First-principles data

- (2×1)-reconstructed Si(100) surface with each dimer atom capped by one F, N atom (in N2, which has no bond to the surface; bonded to N; one of 2 alike) of reacted N2O (split into N2 (with no bond to the surface) and O (on Si)), θ = 0.85 nm⁻²: HSE06 ΔSCF on r2SCAN+rVV10 geometries (remark: other products may be lower; less sure, as electrons probably drifted into a level that the hole pulls down) core-level N 1s binding energy (from the vacuum level of the adsorbate-free surface, calibrated to one measured line) 408.32 eV
- α-cristobalite SiO2(101) with 4.9 single silanols per nm², N atom (in C6H20HfN3O3Zr; bonded to 2 C and Zr; one of 3 alike) of the adsorbed product of the step Hf-O-H* + Zr(NMe2)4 → Hf-O-Zr(NMe2)3* + HNMe2 (earlier: HfCl4 binds at O-H and loses Cl as HCl, then H2O replaces the grafted group's Cl with OH, releasing HCl (three times)), coverage 0.61 per nm²: PBEsol ΔSCF on r2SCAN+rVV10 geometries (remark: its lab check passed, but had no case like this; the product may have lower forms) core-level N 1s binding energy (from the vacuum level of the adsorbate-free surface, calibrated to one measured line) 403.15 eV
- TaN–monoclinic HfO2–TaN junction with all three layers (001)-oriented, N atom (bonded to 5 Ta at 2.03 to 2.15 Å; 4.3 Å into the electrode from the electrode's outer plane) in a stack: PBEsol ΔSCF on r2SCAN geometries (remark: atoms' shifts narrowly missed their lab check; one small model of the interface; the stack has a lower, rebuilt form) core-level N 1s binding energy (from the Fermi level, calibrated to one measured line) 397.71 eV, core-level N 1s binding-energy shift (relative to the mean line inside the electrode) -0.30 eV, initial-state part of the N 1s shift (relative to the mean line inside the electrode) -0.55 eV, final-state (screening) part of the N 1s shift (relative to the mean line inside the electrode) 0.25 eV
- bare α-Al2O3(0001), N atom (in C4H12NSi; bonded to 2 C and Si, and to Al of the surface) of the adsorbed product of the step SiMe2(NMe2)2 → SiMe2(NMe2)* + NMe2*, coverage 0.73 per nm²: r2SCAN ΔSCF on r2SCAN+rVV10 geometries (remark: its lab check passed, but had no case like this; the product may have lower forms) core-level N 1s binding energy (from the vacuum level of the adsorbate-free surface, calibrated to one measured line) 404.61 eV
- bare, unpassivated (100) TiN, surface N atom (bonded to 5 Ti, and to B of the adsorbate; 0.2 Å above the adsorbate-free surface's top heavy atom) beside intact adsorbed BCl3, θ = 0.86 nm⁻²: r2SCAN ΔSCF on r2SCAN+rVV10 geometries (remark: its lab check passed, but had no case like this) core-level N 1s binding energy (from the Fermi level, calibrated to one measured line) 397.52 eV, core-level N 1s binding-energy shift (relative to the substrate's own line) 0.30 eV, initial-state part of the N 1s shift (relative to the substrate's own line) -0.10 eV, final-state (screening) part of the N 1s shift (relative to the substrate's own line) 0.40 eV
- hydroxylated monoclinic HfO2(-111) surface (2.3 terminal OH/nm², 2.3 bridging OH/nm²), N atom (bonded to H, C and N; donating an H bond to O) of intact adsorbed 1,2,4-triazole, θ = 0.76 nm⁻²: HSE06 ΔSCF on r2SCAN+rVV10 geometries (remark: its lab check passed, but had no case like this) core-level N 1s binding energy (from the vacuum level of the adsorbate-free surface, calibrated to one measured line) 406.60 eV
- adsorbate-free Cu(111), N atom (bonded to 2 C) of intact adsorbed 1,2,4-triazole, θ = 1.14 nm⁻²: r2SCAN ΔSCF on r2SCAN+rVV10 geometries (remark: its lab check passed, but had no case like this; a charge-transfer final state, so the main line may lie higher) core-level N 1s binding energy (from the Fermi level, calibrated to one measured line) 399.32 eV
- bare amorphous InGaZnO4 substrate, N atom (bonded to 2 C and Ti, and to Ga of the surface) of intact adsorbed Ti(NMe2)4, θ = 0.86 nm⁻²: r2SCAN ΔSCF on r2SCAN+rVV10 geometries (remark: its lab check passed, but had no case like this; one small patch, and a learned potential made the glass; at best metastable, as a reacted form is lower) core-level N 1s binding energy (from the vacuum level of the adsorbate-free surface, calibrated to one measured line) 404.04 eV